Simulation summary

## NaIO3 (Pnma), p-type conduction
r2SCAN+SOC results
S at carrier concentration 1e+18 cm⁻³ and T = 600 K: 762 uV/K
S at carrier concentration 1e+19 cm⁻³ and T = 600 K: 564 uV/K
S at carrier concentration 1e+20 cm⁻³ and T = 600 K: 367 uV/K
S at carrier concentration 1e+21 cm⁻³ and T = 600 K: 182 uV/K

## 8H-SiC (P63mc), p-type conduction
r2SCAN+SOC results
S at carrier concentration 1e+20 cm⁻³ and T = 600 K: 301 uV/K
S at carrier concentration 1e+21 cm⁻³ and T = 600 K: 128 uV/K

## Sr4Al6O12Te sodalite, p-type conduction
HSE06+SOC results
remark: The holes are so heavy that they may hop rather than move in bands, which the calculation assumes
S at carrier concentration 1e+18 cm⁻³ and T = 600 K: 780 uV/K
S at carrier concentration 1e+19 cm⁻³ and T = 600 K: 582 uV/K
S at carrier concentration 1e+20 cm⁻³ and T = 600 K: 382 uV/K
S at carrier concentration 1e+21 cm⁻³ and T = 600 K: 176 uV/K

## Cu3VTeS3 (R3m), p-type conduction
r2SCAN+SOC results
remark: The undoped crystal's own electrons and holes change the coefficient by 10 μV/K or more up to 10¹⁸ per cm³ at 900 K, and the second set's often at heavier doping and lower temperature too. Those values hang on the gap, and on giving electrons and holes the same relaxation time. r2SCAN usually makes a gap too narrow. HSE06 gives these bands a gap of 1.56 eV
S at carrier concentration 1e+18 cm⁻³ and T = 600 K: 572 uV/K
S at carrier concentration 1e+19 cm⁻³ and T = 600 K: 378 uV/K
S at carrier concentration 1e+20 cm⁻³ and T = 600 K: 210 uV/K
S at carrier concentration 1e+21 cm⁻³ and T = 600 K: 103 uV/K

## GeNb3S6 (P63/mcm), n-type carriers
HSE06+SOC results
S at carrier concentration 1e+18 cm⁻³ and T = 600 K: 21 uV/K
S at carrier concentration 1e+19 cm⁻³ and T = 600 K: 21 uV/K
S at carrier concentration 1e+20 cm⁻³ and T = 600 K: 22 uV/K
S at carrier concentration 1e+21 cm⁻³ and T = 600 K: 27 uV/K

## BaPdF4 (I4/mcm), electrons
r2SCAN+SOC results
S at carrier concentration 1e+18 cm⁻³ and T = 600 K: -735 uV/K
S at carrier concentration 1e+19 cm⁻³ and T = 600 K: -537 uV/K
S at carrier concentration 1e+20 cm⁻³ and T = 600 K: -340 uV/K
S at carrier concentration 1e+21 cm⁻³ and T = 600 K: -152 uV/K

## SrSb2O4 (C2/m), n-type carriers
r2SCAN+SOC results
S at carrier concentration 1e+18 cm⁻³ and T = 600 K: -741 uV/K
S at carrier concentration 1e+19 cm⁻³ and T = 600 K: -544 uV/K
S at carrier concentration 1e+20 cm⁻³ and T = 600 K: -349 uV/K
S at carrier concentration 1e+21 cm⁻³ and T = 600 K: -172 uV/K

## Sr3Al3Ge2SbO14 (P321), n-type carriers
HSE06+SOC results
S at carrier concentration 1e+18 cm⁻³ and T = 600 K: -475 uV/K
S at carrier concentration 1e+19 cm⁻³ and T = 600 K: -280 uV/K
S at carrier concentration 1e+20 cm⁻³ and T = 600 K: -112 uV/K

## CaMg2SbAs (P3m1), electrons
r2SCAN+SOC results
S at carrier concentration 1e+18 cm⁻³ and T = 600 K: -633 uV/K
S at carrier concentration 1e+19 cm⁻³ and T = 600 K: -436 uV/K
S at carrier concentration 1e+20 cm⁻³ and T = 600 K: -242 uV/K
S at carrier concentration 1e+21 cm⁻³ and T = 600 K: -78 uV/K

## Ba2CdUO6 (Fm-3m), holes
r2SCAN+SOC results
S at carrier concentration 1e+18 cm⁻³ and T = 600 K: 741 uV/K
S at carrier concentration 1e+19 cm⁻³ and T = 600 K: 542 uV/K
S at carrier concentration 1e+20 cm⁻³ and T = 600 K: 346 uV/K
S at carrier concentration 1e+21 cm⁻³ and T = 600 K: 162 uV/K

## AgAlTeSe (I212121), p-type conduction
r2SCAN+SOC results
S at carrier concentration 1e+18 cm⁻³ and T = 600 K: 662 uV/K
S at carrier concentration 1e+19 cm⁻³ and T = 600 K: 466 uV/K
S at carrier concentration 1e+20 cm⁻³ and T = 600 K: 283 uV/K
S at carrier concentration 1e+21 cm⁻³ and T = 600 K: 133 uV/K

## K4PbO4 (P-1), p-type conduction
r2SCAN+SOC results
remark: The holes are so heavy that they may hop rather than move in bands, which the calculation assumes
S at carrier concentration 1e+18 cm⁻³ and T = 600 K: 881 uV/K
S at carrier concentration 1e+19 cm⁻³ and T = 600 K: 683 uV/K
S at carrier concentration 1e+20 cm⁻³ and T = 600 K: 484 uV/K
S at carrier concentration 1e+21 cm⁻³ and T = 600 K: 286 uV/K

## rocksalt ScBi, n-type carriers
HSE06+SOC results
S at carrier concentration 1e+18 cm⁻³ and T = 600 K: -10 uV/K
S at carrier concentration 1e+19 cm⁻³ and T = 600 K: -10 uV/K
S at carrier concentration 1e+20 cm⁻³ and T = 600 K: -11 uV/K
S at carrier concentration 1e+21 cm⁻³ and T = 600 K: -11 uV/K

## BaGaAlSe4 (P4/nbm), holes
r2SCAN+SOC results
S at carrier concentration 1e+18 cm⁻³ and T = 600 K: 655 uV/K
S at carrier concentration 1e+19 cm⁻³ and T = 600 K: 457 uV/K
S at carrier concentration 1e+20 cm⁻³ and T = 600 K: 268 uV/K
S at carrier concentration 1e+21 cm⁻³ and T = 600 K: 99 uV/K

## BeAs2 (C2/c), n-type carriers
r2SCAN+SOC results
remark: The undoped crystal's own electrons and holes change the coefficient by 10 μV/K or more up to 10¹⁸ per cm³ at 600 K and up to 10¹⁹ at 900 K, and the second set's often at heavier doping and lower temperature too. Those values hang on the gap, and on giving electrons and holes the same relaxation time. r2SCAN usually makes a gap too narrow. HSE06 gives these bands a gap of 0.92 eV
S at carrier concentration 1e+18 cm⁻³ and T = 600 K: -547 uV/K
S at carrier concentration 1e+19 cm⁻³ and T = 600 K: -420 uV/K
S at carrier concentration 1e+20 cm⁻³ and T = 600 K: -230 uV/K
S at carrier concentration 1e+21 cm⁻³ and T = 600 K: -85 uV/K

## PtN2S2 (C2/m), p-type conduction
r2SCAN+SOC results
S at carrier concentration 1e+18 cm⁻³ and T = 600 K: 836 uV/K
S at carrier concentration 1e+19 cm⁻³ and T = 600 K: 638 uV/K
S at carrier concentration 1e+20 cm⁻³ and T = 600 K: 439 uV/K
S at carrier concentration 1e+21 cm⁻³ and T = 600 K: 238 uV/K

## Ba3Sr2Si2N6 (C2/c), p-type conduction
r2SCAN+SOC results
S at carrier concentration 1e+18 cm⁻³ and T = 600 K: 699 uV/K
S at carrier concentration 1e+19 cm⁻³ and T = 600 K: 501 uV/K
S at carrier concentration 1e+20 cm⁻³ and T = 600 K: 305 uV/K
S at carrier concentration 1e+21 cm⁻³ and T = 600 K: 127 uV/K

## La3PtGa5O14 (P321), p-type conduction
HSE06+SOC results
remark: The holes are so heavy that they may hop rather than move in bands, which the calculation assumes
S at carrier concentration 1e+18 cm⁻³ and T = 600 K: 753 uV/K
S at carrier concentration 1e+19 cm⁻³ and T = 600 K: 554 uV/K
S at carrier concentration 1e+20 cm⁻³ and T = 600 K: 355 uV/K
S at carrier concentration 1e+21 cm⁻³ and T = 600 K: 146 uV/K

## Bi12TiO20 (I23), p-type conduction
r2SCAN+SOC results
S at carrier concentration 1e+18 cm⁻³ and T = 600 K: 720 uV/K
S at carrier concentration 1e+19 cm⁻³ and T = 600 K: 521 uV/K
S at carrier concentration 1e+20 cm⁻³ and T = 600 K: 325 uV/K
S at carrier concentration 1e+21 cm⁻³ and T = 600 K: 147 uV/K

## antifluorite Na2Te, n-type carriers
HSE06+SOC results
S at carrier concentration 1e+18 cm⁻³ and T = 600 K: -396 uV/K
S at carrier concentration 1e+19 cm⁻³ and T = 600 K: -206 uV/K
S at carrier concentration 1e+20 cm⁻³ and T = 600 K: -68 uV/K

## Ca4Ta6O19 (I23), p-type conduction
HSE06+SOC results
S at carrier concentration 1e+18 cm⁻³ and T = 600 K: 798 uV/K
S at carrier concentration 1e+19 cm⁻³ and T = 600 K: 600 uV/K
S at carrier concentration 1e+20 cm⁻³ and T = 600 K: 402 uV/K
S at carrier concentration 1e+21 cm⁻³ and T = 600 K: 207 uV/K

## Ca6HfS8 (Fm-3m), n-type carriers
r2SCAN+SOC results
S at carrier concentration 1e+18 cm⁻³ and T = 600 K: -626 uV/K
S at carrier concentration 1e+19 cm⁻³ and T = 600 K: -429 uV/K
S at carrier concentration 1e+20 cm⁻³ and T = 600 K: -239 uV/K
S at carrier concentration 1e+21 cm⁻³ and T = 600 K: -89 uV/K

## Na2OsO4 (P-62m), n-type carriers
HSE06+SOC results
remark: The electrons are so heavy that they may hop rather than move in bands, which the calculation assumes
S at carrier concentration 1e+18 cm⁻³ and T = 600 K: -850 uV/K
S at carrier concentration 1e+19 cm⁻³ and T = 600 K: -652 uV/K
S at carrier concentration 1e+20 cm⁻³ and T = 600 K: -454 uV/K
S at carrier concentration 1e+21 cm⁻³ and T = 600 K: -257 uV/K

## B32 LiGa, n-type carriers
r2SCAN+SOC results
remark: The undoped crystal's own electrons and holes change the coefficient by 10 μV/K or more up to 10²¹ per cm³ at 300 K, up to 10²¹ at 600 K and up to 10²¹ at 900 K, and the second set's often at heavier doping and lower temperature too. Those values hang on the overlap, and on giving electrons and holes the same relaxation time. r2SCAN can close a real gap. HSE06 gives these bands no gap
S at carrier concentration 1e+18 cm⁻³ and T = 600 K: -10 uV/K
S at carrier concentration 1e+19 cm⁻³ and T = 600 K: -11 uV/K
S at carrier concentration 1e+20 cm⁻³ and T = 600 K: -20 uV/K
S at carrier concentration 1e+21 cm⁻³ and T = 600 K: -67 uV/K

## KAsO2 (Pbcm), n-type carriers
r2SCAN+SOC results
S at carrier concentration 1e+18 cm⁻³ and T = 600 K: -792 uV/K
S at carrier concentration 1e+19 cm⁻³ and T = 600 K: -594 uV/K
S at carrier concentration 1e+20 cm⁻³ and T = 600 K: -396 uV/K
S at carrier concentration 1e+21 cm⁻³ and T = 600 K: -205 uV/K

## BaMg2FeH8 (P-3m1), p-type conduction
HSE06+SOC results
remark: The holes are so heavy that they may hop rather than move in bands, which the calculation assumes
S at carrier concentration 1e+18 cm⁻³ and T = 600 K: 860 uV/K
S at carrier concentration 1e+19 cm⁻³ and T = 600 K: 661 uV/K
S at carrier concentration 1e+20 cm⁻³ and T = 600 K: 463 uV/K
S at carrier concentration 1e+21 cm⁻³ and T = 600 K: 265 uV/K

## Sr2PO3N (Pnma), n-type carriers
HSE06+SOC results
S at carrier concentration 1e+18 cm⁻³ and T = 600 K: -489 uV/K
S at carrier concentration 1e+19 cm⁻³ and T = 600 K: -293 uV/K
S at carrier concentration 1e+20 cm⁻³ and T = 600 K: -121 uV/K

## β-SrGe(PO4)2, p-type conduction
HSE06+SOC results
S at carrier concentration 1e+18 cm⁻³ and T = 600 K: 740 uV/K
S at carrier concentration 1e+19 cm⁻³ and T = 600 K: 542 uV/K
S at carrier concentration 1e+20 cm⁻³ and T = 600 K: 344 uV/K
S at carrier concentration 1e+21 cm⁻³ and T = 600 K: 154 uV/K

## In2S3 (I41md), p-type conduction
r2SCAN+SOC results
S at carrier concentration 1e+18 cm⁻³ and T = 600 K: 720 uV/K
S at carrier concentration 1e+19 cm⁻³ and T = 600 K: 522 uV/K
S at carrier concentration 1e+20 cm⁻³ and T = 600 K: 326 uV/K
S at carrier concentration 1e+21 cm⁻³ and T = 600 K: 140 uV/K

## BaO (P63/mmc), n-type carriers
r2SCAN+SOC results
S at carrier concentration 1e+18 cm⁻³ and T = 600 K: -496 uV/K
S at carrier concentration 1e+19 cm⁻³ and T = 600 K: -303 uV/K
S at carrier concentration 1e+20 cm⁻³ and T = 600 K: -152 uV/K
S at carrier concentration 1e+21 cm⁻³ and T = 600 K: -70 uV/K

## La3SbO3 (C2/m), n-type carriers
r2SCAN+SOC results
remark: The undoped crystal's own electrons and holes change the coefficient by 10 μV/K or more up to 10¹⁹ per cm³ at 900 K, and the second set's often at heavier doping and lower temperature too. Those values, of which some even have their sign reversed, hang on the gap, and on giving electrons and holes the same relaxation time. r2SCAN usually makes a gap too narrow. HSE06 gives these bands a gap of 1.26 eV
S at carrier concentration 1e+18 cm⁻³ and T = 600 K: -699 uV/K
S at carrier concentration 1e+19 cm⁻³ and T = 600 K: -504 uV/K
S at carrier concentration 1e+20 cm⁻³ and T = 600 K: -309 uV/K
S at carrier concentration 1e+21 cm⁻³ and T = 600 K: -135 uV/K

## Lu6WO12 (R-3), n-type carriers
HSE06+SOC results
remark: The electrons are so heavy that they may hop rather than move in bands, which the calculation assumes
S at carrier concentration 1e+18 cm⁻³ and T = 600 K: -768 uV/K
S at carrier concentration 1e+19 cm⁻³ and T = 600 K: -570 uV/K
S at carrier concentration 1e+20 cm⁻³ and T = 600 K: -371 uV/K
S at carrier concentration 1e+21 cm⁻³ and T = 600 K: -166 uV/K